Simulation summary

aminated m-HfO₂(001) (3.8 μ-NH₂ and 3.8 μ-OH per nm²), reaction N-H* + Ru(EtCp)2 → N-Ru(EtCp)* + EtCpH (Ru(EtCp)2 = bis(ethylcyclopentadienyl)ruthenium), 1.06 nm² cell / ωB97M-V//r2SCAN+rVV10 (remark: r2SCAN+rVV10 missed its lab check on barriers; crowded by its periodic images; the slab has a lower form) / activation energy E_a referenced to the adsorbed state 2.84 eV
disordered RuO2 layer on Ru(0001), with 3.8 OH per nm² (a model of ruthenium's native oxide), reaction RuCpEt(CO)2 → Ru(C5H5)Et(CO)* + CO* (RuCpEt(CO)2 = dicarbonyl(cyclopentadienyl)(ethyl)ruthenium), 1.57 nm² cell / r2SCAN+rVV10 (remark: this method missed its lab check on barriers; one patch of a glass that a learned potential made) / activation energy E_a referenced to the adsorbed state 1.25 eV / apparent barrier (transition state vs. separated reactants) 0.13 eV
bare Cu(100), reaction C5H14NSi* → CH2* + C4H12NSi* at a full inhibitor layer of (dimethylamino)trimethylsilane (bound by SiMe3(NMe2) → SiC5H14N* + ½ H2; 2.0 per nm²), 1.01 nm² cell / RPBE//r2SCAN+rVV10 (remark: r2SCAN+rVV10 missed its lab check on layers' densities and losses; an unconfirmed saddle) / activation barrier 1.18 eV
amorphous WO3 with 4.1 OH per nm² (a model of tungsten's native oxide), carrying the product of O-H* + Mo(MeCp)(CO)2(NO) → O-Mo(CO)2(NO)* + MeCpH, reaction Mo(CO)2(NO)* + H2 → Mo(CO)(NO)(H2)* + CO, 1.46 nm² cell / optB88-vdW//r2SCAN+rVV10 (remark: not checked against measurements; an approximate top, which may be no true saddle; includes a rearrangement of the surface; one patch of a glass that a learned potential made; the precursor's own reaction is doubtful) / activation energy E_a referenced to the adsorbed state 1.46 eV
bare C54-phase TiSi₂(001), reaction Hf(NMe2)4 → Hf(NMe2)3* + NMe2* (Hf(NMe2)4 = tetrakis(dimethylamido)hafnium) at a full inhibitor layer of (dimethylamino)trimethylsilane (bound by SiMe3(NMe2) → SiC3H9* + C2H6N*; 1.3 per nm²), less one molecule per cell,, 1.57 nm² cell / optB88-vdW//r2SCAN+rVV10 (remark: not checked against measurements; the slab has a lower form) / activation energy E_a referenced to the adsorbed state 0.62 eV
wurtzite CoO(0001) with 5.7 bridging OH per nm² (a model of native cobalt oxide), reaction O-H* + Hf(NO3)4 → O-Hf(NO3)3* + HNO3, 1.40 nm² cell / optB88-vdW//r2SCAN+rVV10 (remark: r2SCAN+rVV10 missed its lab check on barriers; a lower path may exist; includes a rearrangement of the surface; the adsorbed molecule has a nearly broken bond; this method nearly closes the oxide's gap) / activation energy E_a referenced to the adsorbed state 1.21 eV
bare TiN(100) surface, reaction SiH3(NSi2H6) → SiH2(NSi2H6)* + H* at a full inhibitor layer of butanethiol (bound by BuSH → C4H9S* + ½ H2; 5.6 per nm²), less one molecule per cell,, 1.78 nm² cell / optB88-vdW//r2SCAN+rVV10 (remark: not checked against measurements; its electronic state is in doubt; the reference layer relaxed to a lower form) / activation energy E_a referenced to the adsorbed state 1.72 eV
amorphous SiO₂ with 4.1 OH/nm², reaction Ir(MeCp)(chd) → Ir(MeCp)* + chd (Ir(MeCp)(chd) = (1,3-cyclohexadiene)(methylcyclopentadienyl)iridium), 1.45 nm² cell / optB88-vdW//r2SCAN+rVV10 (remark: r2SCAN+rVV10 missed its lab check on barriers; one patch of a glass that a learned potential made; the products lie above the transition state; the slab has a lower form) / activation energy E_a referenced to the adsorbed state 1.90 eV / apparent barrier (transition state vs. separated reactants) 0.60 eV
Ge(100) (2×1) reconstructed surface with every dimer atom capped by one H, reaction PH2(tBu) → PH(tBu)* + H* (PH2(tBu) = (tert-butyl)phosphine), 1.28 nm² cell / ωB97M-V//r2SCAN+rVV10 (remark: r2SCAN+rVV10 missed its lab check on barriers) / activation energy E_a referenced to the adsorbed state 1.38 eV / apparent barrier (transition state vs. separated reactants) 0.94 eV
amorphous MoO₃ with 4.1 OH/nm² (model of the native oxide on Mo), reaction O-H* + Hf(MeCp)2Me2 → O-Hf(MeCp)2Me* + CH4 (Hf(MeCp)2Me2 = dimethylbis(methylcyclopentadienyl)hafnium), 1.46 nm² cell / r2SCAN+rVV10 (remark: this method missed its lab check on barriers; from a constrained structure, not a true saddle; one patch of a glass that a learned potential made) / activation energy E_a referenced to the adsorbed state 0.43 eV / apparent barrier (transition state vs. separated reactants) -0.56 eV
Si(100)-(2×1), with one H on each dimer atom, carrying the product of Si-H* + MoO2Cl2 → Si-MoO2Cl* + HCl (with one of its O inserted into a bond of the surface), reaction MoOCl(μ-O)* + H2 → MoHCl(OH)(μ-O)*, 1.18 nm² cell / rev-vdW-DF2//r2SCAN+rVV10 (remark: not checked against measurements; a barrierless path may exist; a spin crossing wasn't calculated; its electronic state is in doubt; the path was followed in a higher electronic state; the precursor's own reaction is doubtful) / activation energy E_a referenced to the adsorbed state 1.18 eV / maximum barrier from a local minimum on the reaction path 1.82 eV
clean W(110) surface, reaction C3H4F3S* → C3H4F3* + S* at a full inhibitor layer of CF3C2H4SH (bound by CF3C2H4SH → C3H4SF3* + ½ H2; 6.1 per nm²), 1.48 nm² cell / rev-vdW-DF2//r2SCAN+rVV10 (remark: r2SCAN+rVV10 missed its lab check on layers' densities and losses; the top and products are at different molecules of the layer) / activation barrier 0.50 eV
clean Co(0001) surface, reaction C4H10O3P* → C4H10O2P* + O* at a full inhibitor layer of butylphosphonic acid (bound by BuPO3H2 → PC4H10O3* + ½ H2; 5.4 per nm²), 1.47 nm² cell / rev-vdW-DF2//r2SCAN+rVV10 (remark: r2SCAN+rVV10 missed its lab check on layers' densities and losses) / activation barrier 1.45 eV
clean Ru(0001) surface, reaction C5H7N2* + H2O → IMe + OH* at a full inhibitor layer of 1,3-dimethylimidazol-2-ylidene (bound by IMe → C5H7N2* + ½ H2; 3.8 per nm²), 1.57 nm² cell / rev-vdW-DF2//r2SCAN+rVV10 (remark: r2SCAN+rVV10 missed its lab check on layers' densities and losses) / activation energy E_a referenced to the adsorbed state 1.38 eV / apparent barrier (transition state vs. separated reactants) 0.93 eV / ΔE, separated reactants → adsorbed products 0.39 eV / reaction energy from the separated reactants to the separated products 1.93 eV / annealed-surface reaction energy, separated reactants to separated products 1.29 eV / E_des of the gaseous product 1.54 eV
amorphous Si3N4 with 4.3 NH2 and 4.3 NH per nm², carrying the product of N-H* + CoCp2 → N-Co(C5H5)* + CpH, reaction Co(C5H5)* + H2 → CoH* + CpH, 1.16 nm² cell / optB88-vdW//r2SCAN+rVV10 (remark: not checked against measurements; a bond of the adsorbed molecule is much longer than in the gas; includes a rearrangement of the surface; its edge-sharing tetrahedra may be unusually reactive; one patch of a glass that a learned potential made; the precursor's own reaction is doubtful; the reference surface relaxed to a lower form; the slab has a lower form) / activation energy E_a referenced to the adsorbed state 0.67 eV
amorphous InGaZnO4 with 6.9 OH per nm², reaction Hf(MeCp)2Me(OMe) → Hf(MeCp)2(OMe)* + Me* (with one of the surface's OH pulled off it and onto the Hf in the product's settled form, so that the unit has no bond to the surface; Hf(MeCp)2Me(OMe) = methoxo(methyl)bis(methylcyclopentadienyl)hafnium), 1.16 nm² cell / r2SCAN+rVV10 (remark: this method missed its lab check on barriers; one patch of a glass that a learned potential made; the slab has a lower form) / activation energy E_a referenced to the adsorbed state 0.62 eV / apparent barrier (transition state vs. separated reactants) -1.03 eV